Task: estimate the GGA-PBE result for Ni.
Answer: elastic constant C12 158.0 GPa, elastic constant C44 129.4 GPa, largest spin moment on one atom 0.657 μB, Poisson's ratio (Hill average) 0.295, longitudinal speed of sound in a polycrystal 5.976 km/s and transverse speed of sound in a polycrystal 3.222 km/s
In experiments on it, the C12 is 147.3 GPa (single crystal, 293 K, adiabatic), the C44 is 125 GPa (single crystal, 300 K), the ordered moment is 0.6 μB (fcc, for Ni, 0 K, neutron diffraction), the Poisson's ratio is 0.31 (293 K), the longitudinal speed of sound is 5.63 km/s (293 K, isotropic solid) and the transverse speed of sound is 3 km/s (approximate).